Computed values

| formula | space group | method | result | measured |
|---|---|---|---|---|
| monoclinic Ga2CdAg2S5 | P2_1 | DFT (r2SCAN) | density 4.66 g/cc; signed distance to the hull of all other phases (positive above) 11 meV atom⁻¹; E_coh per atom 3.38 eV atom⁻¹ | - |
| rhombohedral Pd3Te2 | R32 | DFT (r2SCAN) | density 8.86 g/cc; E_coh per atom 3.77 eV atom⁻¹; electronic density of states at the Fermi level N(EF) 0.333 per eV per atom | Pd3Te2 (Rh3Te2 type, Cmcm): density = 9.87 g/cm³ (X-ray density, X-ray diffraction) |
| orthorhombic Al5Hf2 | Cmcm | DFT (r2SCAN) | density 6.82 g/cc; signed distance to the hull of all other phases (positive above) 29 meV atom⁻¹; E_coh per atom 4.82 eV atom⁻¹; electronic density of states at the Fermi level N(EF) 0.32 per eV per atom | - |
| calcium ferrite-type TiScNaO4 | - | r²SCAN+rVV10 | density 3.87 g/cc; signed distance to the hull of all other phases (positive above) 22 meV atom⁻¹; E_coh per atom 6.37 eV atom⁻¹ | - |
| tetragonal ZrP2S6 | P4_2/m | vdW-DF3-opt2 | density 2.72 g/cc; signed distance to the hull of all other phases (positive above) -1 meV atom⁻¹ | - |
| Pb5Cr2V2O16 | C2 | r²SCAN+rVV10 | density 6.56 g/cc; signed distance to the hull of all other phases (positive above) 52 meV atom⁻¹; E_coh per atom 5.05 eV atom⁻¹ | - |
| tetragonal Al3AuLa | I4mm | DFT (PBE) | density 6.57 g/cc; signed distance to the hull of all other phases (positive above) -66 meV atom⁻¹; E_coh per atom 4.18 eV atom⁻¹; electronic density of states at the Fermi level N(EF) 0.26 per eV per atom | - |
| orthorhombic NiScSi | Pnma | DFT (r2SCAN) | density 4.95 g/cc; signed distance to the hull of all other phases (positive above) -45 meV atom⁻¹; E_coh per atom 5.36 eV atom⁻¹; electronic density of states at the Fermi level N(EF) 0.43 per eV per atom | - |
| trigonal GaSrGeH | P3m1 | DFT (r2SCAN) | density 5.00 g/cc; signed distance to the hull of all other phases (positive above) -51 meV atom⁻¹; E_coh per atom 3.30 eV atom⁻¹ | - |
| tetragonal Pd2Ca5Ge | I4/mcm | DFT (r2SCAN) | density 3.81 g/cc; signed distance to the hull of all other phases (positive above) 29 meV atom⁻¹; E_coh per atom 3.44 eV atom⁻¹; electronic density of states at the Fermi level N(EF) 0.51 per eV per atom | - |
| rhombohedral AlYO3 | R-3c | DFT (r2SCAN) | density 5.39 g/cc; E_coh per atom 6.85 eV atom⁻¹ | AlYO3 (perovskite, Pnma): density = 5.37 g/cm³ (single crystal) |
| C15 Co2Zr | - | DFT (r2SCAN) | density 8.29 g/cc; signed distance to the hull of all other phases (positive above) 34 meV atom⁻¹; E_coh per atom 5.26 eV atom⁻¹; electronic density of states at the Fermi level N(EF) 0.63 per eV per atom | density = 8.46 g/cm³ |